compound	system	functional	H-B Mayer bond order (extra bond between the reactants)	net charge of the first reactant fragment from Hirshfeld population analysis [e]
reactant-side complex (gas-phase ligand exchange, TiHCl3 + BH3 → TiH2Cl2 + BH2Cl)	singlet	ωB97X-D3(BJ)	0.67	0.08
reactant-side complex (gas-phase ligand exchange, ZrHCl3 + BH3 → ZrH2Cl2 + BH2Cl)	singlet	ωB97X-D3(BJ)	0.70	0.13